{"formula": "GaAlSb2", "sg": "P3m1", "case": "-0.75% uniaxial strain along [11-20]", "xc": "PET-MAD-S 1.6 (machine-learned potential)", "energy relative to the unstrained structure [meV per atom]": 0.389, "uniaxial stress σ (positive in tension) [GPa]": -0.580}